We ran PET-OMAD-S (machine-learned potential) on magnesium indium zirconium nitride (MgIn2ZrN4) [Pmm2] and found that its lowest optical phonon at the zone centre (negative if imaginary) is 72.84 cm⁻¹.

We ran EAM (force field) on intermetallic Fe4Co3Pt2 [Imm2] and found that its lowest optical phonon at the zone centre (negative if imaginary) is 89.72 cm⁻¹.

We ran GGA-PBEsol on LaGeBi2 [P4/mmm] and found that its lowest optical phonon at the zone centre (negative if imaginary) is 68.43 cm⁻¹.

We ran CHGNet 0.3.0+D3(BJ) (machine-learned potential) on a sheet of Tl2O and found that its lowest optical phonon at the zone centre (negative if imaginary) is 36.38 cm⁻¹.